Calculated properties

CuCd(SeO3)2 in P21/c by r2SCAN+U → mean atoms-in-molecules (AIM) basin volume for Cu 10.9 Å3, mean atoms-in-molecules (AIM) basin volume for Cd 15.2 Å3, mean atoms-in-molecules (AIM) basin volume for Se 15.5 Å3, mean atoms-in-molecules (AIM) basin volume for O 14.3 Å3
Ni2ZrTe3 in P21/m by r2SCAN+rVV10 → mean atoms-in-molecules (AIM) basin volume for Ni 13.8 Å3, mean atoms-in-molecules (AIM) basin volume for Zr 14.3 Å3, mean atoms-in-molecules (AIM) basin volume for Te 34.0 Å3
In3HgBr3 in R-3 by r2SCAN+rVV10 → mean atoms-in-molecules (AIM) basin volume for Hg 34.5 Å3, mean atoms-in-molecules (AIM) basin volume for In 26.8 Å3, mean atoms-in-molecules (AIM) basin volume for Br 36.5 Å3
Pd5GaP in P4/mmm by r²SCAN → mean atoms-in-molecules (AIM) basin volume for Pd 15.7 Å3, mean atoms-in-molecules (AIM) basin volume for Ga 12.2 Å3, mean atoms-in-molecules (AIM) basin volume for P 12.3 Å3
In2Zn2LaCa2 in R-3m by r²SCAN → mean atoms-in-molecules (AIM) basin volume for Ca 18.2 Å3, mean atoms-in-molecules (AIM) basin volume for La 25.2 Å3, mean atoms-in-molecules (AIM) basin volume for Zn 25.2 Å3, mean atoms-in-molecules (AIM) basin volume for In 40.1 Å3
Ni4TiSi2 in P4_2/mnm by r²SCAN → mean atoms-in-molecules (AIM) basin volume for Ti 10.5 Å3, mean atoms-in-molecules (AIM) basin volume for Ni 11.9 Å3, mean atoms-in-molecules (AIM) basin volume for Si 12.7 Å3
Ta4NbGeB2 in I4/mcm by r²SCAN → mean atoms-in-molecules (AIM) basin volume for Ta 14.9 Å3, mean atoms-in-molecules (AIM) basin volume for Nb 13.6 Å3, mean atoms-in-molecules (AIM) basin volume for Ge 18.2 Å3, mean atoms-in-molecules (AIM) basin volume for B 11.1 Å3
VNi3Te2S2 in Cmm2 by r²SCAN → mean atoms-in-molecules (AIM) basin volume for Ni 14.1 Å3, mean atoms-in-molecules (AIM) basin volume for V 10.0 Å3, mean atoms-in-molecules (AIM) basin volume for Te 31.7 Å3, mean atoms-in-molecules (AIM) basin volume for S 23.4 Å3
Dy(IO3)3 in P21/c by r²SCAN → mean atoms-in-molecules (AIM) basin volume for Dy 13.2 Å3, mean atoms-in-molecules (AIM) basin volume for I 16.4 Å3, mean atoms-in-molecules (AIM) basin volume for O 15.0 Å3
Ag2PtSr8 in C2/m by r²SCAN → mean atoms-in-molecules (AIM) basin volume for Sr 35.1 Å3, mean atoms-in-molecules (AIM) basin volume for Pt 65.0 Å3, mean atoms-in-molecules (AIM) basin volume for Ag 66.1 Å3
Rh3MnY2Ge4 in P-4m2 by r²SCAN → mean atoms-in-molecules (AIM) basin volume for Y 15.6 Å3, mean atoms-in-molecules (AIM) basin volume for Mn 13.6 Å3, mean atoms-in-molecules (AIM) basin volume for Rh 20.8 Å3, mean atoms-in-molecules (AIM) basin volume for Ge 17.6 Å3
Sn4Au3Li in P6_3mc by r²SCAN → mean atoms-in-molecules (AIM) basin volume for Li 3.7 Å3, mean atoms-in-molecules (AIM) basin volume for Au 27.4 Å3, mean atoms-in-molecules (AIM) basin volume for Sn 24.4 Å3
Mo2ZnO4 in Fd-3m by r2SCAN+U → mean atoms-in-molecules (AIM) basin volume for Zn 11.2 Å3, mean atoms-in-molecules (AIM) basin volume for Mo 12.0 Å3, mean atoms-in-molecules (AIM) basin volume for O 12.2 Å3
Pa2ThNa2Te6 in C2/m by r2SCAN+rVV10 → mean atoms-in-molecules (AIM) basin volume for Na 9.9 Å3, mean atoms-in-molecules (AIM) basin volume for Th 24.8 Å3, mean atoms-in-molecules (AIM) basin volume for Pa 24.2 Å3, mean atoms-in-molecules (AIM) basin volume for Te 47.2 Å3
SnAu5Ge in P4/mmm by r²SCAN → mean atoms-in-molecules (AIM) basin volume for Au 20.7 Å3, mean atoms-in-molecules (AIM) basin volume for Sn 17.8 Å3, mean atoms-in-molecules (AIM) basin volume for Ge 13.6 Å3
Mn2OF2 in P1 by r2SCAN+U → mean atoms-in-molecules (AIM) basin volume for Mn 10.9 Å3, mean atoms-in-molecules (AIM) basin volume for O 14.8 Å3, mean atoms-in-molecules (AIM) basin volume for F 13.7 Å3
Eu5O10Se2Br3 in C2/m by r²SCAN → mean atoms-in-molecules (AIM) basin volume for Eu 15.6 Å3, mean atoms-in-molecules (AIM) basin volume for Se 15.1 Å3, mean atoms-in-molecules (AIM) basin volume for Br 35.8 Å3, mean atoms-in-molecules (AIM) basin volume for O 13.6 Å3
BaAs in Immm by r2SCAN+rVV10 → mean atoms-in-molecules (AIM) basin volume for Ba 31.6 Å3, mean atoms-in-molecules (AIM) basin volume for As 43.3 Å3
Ag2PdY in I4/mmm by r²SCAN → mean atoms-in-molecules (AIM) basin volume for Y 14.3 Å3, mean atoms-in-molecules (AIM) basin volume for Pd 21.5 Å3, mean atoms-in-molecules (AIM) basin volume for Ag 19.8 Å3
NdKTe4 in P4/nbm by r2SCAN+rVV10 → mean atoms-in-molecules (AIM) basin volume for K 22.2 Å3, mean atoms-in-molecules (AIM) basin volume for Nd 20.9 Å3, mean atoms-in-molecules (AIM) basin volume for Te 41.2 Å3
NbHfCa2As4 in P2/m by r²SCAN → mean atoms-in-molecules (AIM) basin volume for Ca 13.5 Å3, mean atoms-in-molecules (AIM) basin volume for Hf 14.2 Å3, mean atoms-in-molecules (AIM) basin volume for Nb 15.3 Å3, mean atoms-in-molecules (AIM) basin volume for As 29.8 Å3
GeAs2 in Pbam by r2SCAN+rVV10 → mean atoms-in-molecules (AIM) basin volume for Ge 18.5 Å3, mean atoms-in-molecules (AIM) basin volume for As 26.7 Å3
C4H16Cl2N8NiS4 in I4 by r2SCAN+rVV10 → mean atoms-in-molecules (AIM) basin volume for Ni 10.6 Å3, mean atoms-in-molecules (AIM) basin volume for C 6.9 Å3, mean atoms-in-molecules (AIM) basin volume for N 17.0 Å3, mean atoms-in-molecules (AIM) basin volume for H 3.2 Å3, mean atoms-in-molecules (AIM) basin volume for S 26.6 Å3, mean atoms-in-molecules (AIM) basin volume for Cl 28.8 Å3
GeSi2As3 in C2/m by r2SCAN+rVV10 → mean atoms-in-molecules (AIM) basin volume for Ge 19.2 Å3, mean atoms-in-molecules (AIM) basin volume for Si 15.5 Å3, mean atoms-in-molecules (AIM) basin volume for As 29.6 Å3